Crystal; System; Theory; Remark; Result
Si dangling bond (backed by two Si and one O) near the interface of SiO2 on Si(001) under 1.5% biaxial tension; 0.8 Å into the Si from interface 2; HSE06; one site in one model; "net spin moment (charge state +1) 0.00 μB; length of the Si atom's shortest bond, to O (charge state +1) 1.592 Å; intrinsic atomic orbital (IAO) charge of the Si atom (charge state +1) 0.88 e"
O-vacancy defect near the interface of an amorphous Al2O3 film on amorphous In3GaZn2O8; 5.2 Å into the amorphous In3GaZn2O8 from interface 2, at a site bonded to 2 In + 2 Zn; HSE06; one site in one model; "net spin moment (charge state 0) 0.00 μB; shortest distance across the vacancy, Zn-Zn (charge state 0) 2.44 Å"
an O vacancy with added NH near the interface of amorphous SiO2 on amorphous InGaZnO4 (model 2); 0.5 Å into the amorphous InGaZnO4 from interface 1; HSE06; one site in one model; "net spin moment (charge state +1) 1 μB; largest Hirshfeld spin of one atom, on N (charge state +1) 0.75 μB"
O vacancy with added H near the interface of nitrided SiO2 on the polar faces of 4H-SiC; 0.9 Å into the amorphous SiO2 from interface 1, the Si face, (0001), of 4H-SiC against nitrided SiO2; HSE06; one site in one model; "net spin moment (charge state -1) 0.00 μB; length of the H atom's shortest bond, to Si (charge state -1) 1.465 Å; intrinsic atomic orbital (IAO) charge of the H atom (charge state -1) -0.19 e"
missing Si atom close to the Si3N4/Si(001) heterointerface; 3.8 Å into the Si from interface 2, at a site bonded to 4 Si; HSE06; one site in one model; "net spin moment (charge state +2) 0.00 μB; shortest distance across the vacancy, Si-Si (charge state +2) 2.61 Å"
an O vacancy with added H near the interface of amorphous HfO2 on amorphous Al2O3; 0.1 Å into the amorphous Al2O3 from interface 1; HSE06; one site in one model; "net spin moment (charge state 0) 1 μB; length of the H atom's shortest bond, to Al (charge state 0) 1.651 Å; intrinsic atomic orbital (IAO) charge of the H atom (charge state 0) -0.27 e; largest Hirshfeld spin of one atom, on Hf (charge state 0) 0.42 μB"
interstitial-type H defect near the boundary of non-crystalline HfO2 on non-crystalline SiO2; 4.0 Å into the amorphous SiO2 from interface 2, bonded to 1 O at charge +1, bonded to 1 Si at charge -1; HSE06; one site in one model; "net spin moment (charge state 0) 1 μB; intrinsic atomic orbital (IAO) charge of the H atom (charge state 0) 0.01 e; largest Hirshfeld spin of one atom, on H (charge state 0) 0.91 μB"
interstitial-type H defect near the boundary of non-crystalline Al2O3 on non-crystalline SiO2; 3.5 Å into the amorphous SiO2 from interface 2, bonded to 1 O at charge +1, bonded to 2 Al at charge -1; HSE06; one site in one model; "net spin moment (charge state 0) 1 μB; intrinsic atomic orbital (IAO) charge of the H atom (charge state 0) 0.01 e; largest Hirshfeld spin of one atom, on H (charge state 0) 0.89 μB"